First-principles data

When an orthorhombic intermetallic CoNiAl3(010) slab (Imm2, no. 44) (7.3 Å slab) is calculated with MACE-MPA-0 (machine-learned potential), the γ_surf is 1.66 J m⁻². When InGeS3 (C2/m) is calculated with MACE-MPA-0+D3(BJ) (machine-learned potential), the bulk elastic modulus is 34 GPa. When a vanadium-for-Te substitution (site 1 of 2) in tetragonal AgYTe2O8 (I-4, no. 82) (on 1 of 8 sublattice sites) is calculated with r²SCAN, the a-axis length is 5.230 Å, the c lattice constant is 11.34 Å, the ⟨dNN⟩ (dopant site, 4-fold coordination) is 1.740 Å and the relative variation of the volume per atom is -1.839 %. When a monoclinic In3Se2S2(001) slab (C2/m, no. 12) (19.9 Å slab) is calculated with MS-B86bl, the work function is 4.46 eV.